PET-OMat-S (machine-learned potential) gives Nb4 Pt1 (I4/m, no. 87) a c44 of 53.82 GPa, a maximum zone-centre phonon frequency ω_max of the modelled cell of 240.2 1/cm, a Poisson's ratio (Voigt–Reuss–Hill average) of 0.358, a speed of sound (longitudinal, polycrystalline) of 4.982 km/s, a transverse acoustic velocity v_T in polycrystalline form of 2.341 km/s and a Debye temperature from elastic wave velocities of 300.9 K. SevenNet-0 (machine-learned potential) gives CuHg2GaSe4 (I-4) a c44 of 18.97 GPa, a Poisson's ratio (Voigt–Reuss–Hill average) of 0.372, a speed of sound (longitudinal, polycrystalline) of 3.187 km/s, a transverse acoustic velocity v_T in polycrystalline form of 1.440 km/s and a Debye temperature from elastic wave velocities of 162.3 K.